First-principles data

ordered Mg0.125Zn0.875Te (Pm, #6) was studied in PBE (remark: doubtful: it includes the strain energy of another functional's geometry), where its formation enthalpy equals -0.49 eV per atom.
the rubidium copper manganese fluoride Rb2CuMnF6 (Fm-3m, #225) was studied in PBE+U, where its formation enthalpy equals -2.69 eV per atom.
Within TPSS, the lithium vanadium niobium oxide Li2VNbO6 (R-3, #148) (remark: doubtful: it includes the strain energy of another functional's geometry) is found to have a formation enthalpy of -2.39 eV per atom.
Within RPBE, ZrB12 (Fm-3m) (remark: doubtful: it includes the strain energy of another functional's geometry) is found to have a formation enthalpy of -0.21 eV per atom.
Within PET-OMAD-S (machine-learned potential), the barium calcium rhenium sulfide Ba2CaReS6 (I4/m, #87) is found to have a formation enthalpy of -1.29 eV per atom.
Within r²SCAN+D3(BJ), BiScSTe2 (R3m) is found to have a formation enthalpy of -1.01 eV per atom.
Within PBEsol, SnReS2Te2 (P3m1, #156) (remark: doubtful: it includes the strain energy of another functional's geometry) is found to have a formation enthalpy of -0.07 eV per atom.
Within PBE, the yttrium gallium nitride Y2Ga3N5 (I4/mmm, #139) is found to have a formation enthalpy of -0.81 eV per atom.
Within PBEsol, cubic perovskite YAlO3 (remark: doubtful: it includes the strain energy of another functional's geometry) is found to have a formation enthalpy of -3.40 eV per atom. Experimentally, YAlO3 (perovskite, Pnma) has a formation enthalpy of -3.7589 eV/atom (298 K).
Co2PdNi intermetallic (Cmmm, #65) was studied in PBEsol, where its formation enthalpy equals 0.09 eV per atom.
Within optB88-vdW, the zirconium tin nitride Zr3Sn3N8 (Imm2, #44) (remark: doubtful: it includes the strain energy of another functional's geometry) is found to have a formation enthalpy of -0.70 eV per atom.
Within PW91, orthorhombic perovskite BaPbO3 (relaxed from Imma) (remark: doubtful: it includes the strain energy of another functional's geometry) is found to have a formation enthalpy of -1.72 eV per atom.
CSi2O6 (C222, #21) was studied in PBEsol, where its formation enthalpy equals -2.15 eV per atom.
Within PBEsol, the sodium aluminum silicide NaAlSi (P4/nmm, #129) is found to have a formation enthalpy of -0.09 eV per atom.
Within PBEsol, the manganese niobium oxide MnNbO4 (Cmmm, #65) (remark: not the ground state) is found to have a formation enthalpy of -2.30 eV per atom.
Within PET-OMAD-S (machine-learned potential), ordered SnSe0.25Te0.75 (R-3m, #166) is found to have a formation enthalpy of -0.33 eV per atom.